Calculated properties

With MACE-MPA-0 (machine-learned potential), we obtain for Pb₂HfTiO₆ [P4mm] (-0.8% isotropic strain within the (110) plane) an average volume per atom of 13.8 A^3/atom. Calculations on BaPbTi2O6 [I4mm] (-1% biaxial strain in the (110) plane) with PBE yield a wavenumber of the lowest-lying optical phonon at the Brillouin zone centre (negative if imaginary) of 83.54 cm-1, a mean clamped-ion dielectric constant of 5.798 and an isotropically averaged refractive index n(λ → ∞) of 2.408. With rev-vdW-DF2, we obtain for PbBr2 [Cmce] (+0.5% biaxial strain in the (001) plane) (remark: without LO-TO splitting) a maximum zone-center phonon frequency (no LO-TO splitting) of 143 cm-1. Calculations on In₂CuSn [P2₁/m] with PBEsol yield a density ρ of 7.915 g/cc, an average nearest-neighbor distance ⟨dNN⟩ of 2.752 Å, a lattice constant a of 5.284 Å, a length of lattice vector b of 4.025 Å, a lattice parameter c of 8.289 Å and a conventional-cell β of 101.4 °. Calculations on YScGaN₃ [P3m1] with HSE06 yield a computed band gap of 1.80 eV. Calculations on HfZr₂TiO₈ [P4̄m2] with GW (G₀W₀@PBEsol) yield a computed min. direct gap of 3.966 eV. With HSE06@PBE, we obtain for Na2Bi2S3Se [Imm2] (-3.6% uniaxial strain along [010], other dimensions held) a computed min. direct gap of 0.975 eV. With Stillinger-Weber (force field), we obtain for CdHgS₂ [P4̄m2] an average volume per atom of 25.0 A^3/atom. With LDA, we obtain for Mn2CO [R-3m] a density of electronic states g(E) within roughly 0.2 eV on either side of the Fermi level of 0.517 states/eV per atom, a Fermi velocity averaged over the Fermi surface of 3.232 10⁵ m/s, a spin polarization near the Fermi level of 1.73 % and a maximum local spin moment of 2.479 μ_B. Calculations on Sc2InGaO6 [R3] (+4.5% shear strain between [0001] and [11-20]) with PBEsol (remark: doubtful) yield a harmonic mean of the directional hole effective masses of 1.907 m_e. Calculations on ZrTiSi2 [Pmmm] with PBE yield a density ρ of 4.956 g/cc, an average nearest-neighbor distance ⟨dNN⟩ of 2.714 Å, a lattice constant a of 3.792 Å, a length of lattice vector b of 3.883 Å, a lattice parameter c of 4.443 Å and a mean Zr-site bond distance (CN = 12) of 2.862 Å. With PBE+D3(BJ), we obtain for Cd₆S₃SeTe₂ [P3m1] (remark: doubtful: it includes the strain energy of another functional's geometry) a heat of formation of -0.58 eV atom⁻¹. With r²SCAN, we obtain for Ta₃W [Cmmm] a density of electronic states g(E) within roughly 0.2 eV on either side of the Fermi level of 1.020 states/eV per atom and a Fermi velocity averaged over the Fermi surface of 5.074 10⁵ m/s. With PW91, we obtain for AuSbSSe [Amm2] a computed band gap of 0.00 eV. Calculations on V₄CN₃ [Pm3̄m] with GFN1-xTB (tight binding) yield an average volume per atom of 8.4 A^3/atom. With MACE-MPA-0 (machine-learned potential), we obtain for Fe₂MnPd₃Ni₂ [Pmmm] (remark: not the ground state) a heat of formation of -0.04 eV atom⁻¹.